DFT results

Compound & Case & Functional & Remark & Result \\
\hline
clean (0001) facet of Ru & reaction C8H20NSi* + H2O → SiMe2(nBu)(NMe2) + OH* at a full inhibitor layer of butyl(dimethylamino)dimethylsilane (bound by SiMe2(nBu)(NMe2) → SiC8H20N* + ½ H2; 1.9 per nm²), supercell area of 1.57 nm² & optB88-vdW//r2SCAN+rVV10 & r2SCAN+rVV10 missed its lab check on layers' densities and losses & E_a from the adsorbed state 0.85 eV; E_TS relative to the separated reactants 0.53 eV; final-state energy with products adsorbed, relative to reactants at infinite separation -0.29 eV; reaction energy from the separated reactants to the separated products 0.94 eV; desorption energy E_des of the gas-phase product 1.23 eV \\
β-Si3N4(0001) with 6.0 OH and 6.0 NH per nm², carrying the product of O-H* + Ru(cymene)(chd) → O-Ru(cymene)(chd·H)* & reaction Ru(cymene)(chd·H)* + H2 → RuH(cymene)(chd·H)* + H* (with that H on an atom that held the fragment), supercell area of 1.50 nm² & optB88-vdW//r2SCAN+rVV10 & not checked against measurements; a lower path may exist; the slab has a lower form & E_a from the adsorbed state 1.14 eV; E_TS relative to the separated reactants 1.01 eV \\
bare TiN(100) & reaction [C6H6N]* + Ru(EtCp)(NC4H4) → EtCp* + [C6H6N]Ru(NC4H4) (Ru(EtCp)(NC4H4) = (ethylcyclopentadienyl)(pyrrolyl)ruthenium) at a full inhibitor layer of aniline (bound by aniline → C6H6N* + ½ H2; 4.5 per nm²), 1.78 nm² cell & rev-vdW-DF2//r2SCAN+rVV10 & not checked against measurements; from a constrained structure, not a true saddle; its electronic state is in doubt & E_a from the adsorbed state 6.81 eV \\
amorphous HfO2 with 6.7 OH per nm² & reaction O-H* + SiH3Cl → O-SiH3* + HCl, 1.19 nm² cell & rev-vdW-DF2//r2SCAN+rVV10 & r2SCAN+rVV10 missed its lab check on barriers; a lower path may exist; one patch of a glass that a learned potential made; other bonds change too & E_a from the adsorbed state 0.85 eV; E_TS relative to the separated reactants 0.34 eV \\
amorphous SiO2 surface with an OH density of 4.1 nm⁻² and chemisorbed O-MoH(C5H5)2* formed when MoCp2H2 reacts at O-H* and releases H2 & reaction MoH(C5H5)2* + H2 → MoH2(C5H5)2* + H* (with that H on an atom that held the fragment, and then MoC10H12 leaves to the gas), supercell area of 1.45 nm² & ωB97M-V//r2SCAN+rVV10 & not checked against measurements; an approximate top, which may be no true saddle; one patch of a glass that a learned potential made; the precursor's own reaction is doubtful; the slab has a lower form & E_a from the adsorbed state 1.26 eV; E_TS relative to the separated reactants 1.12 eV \\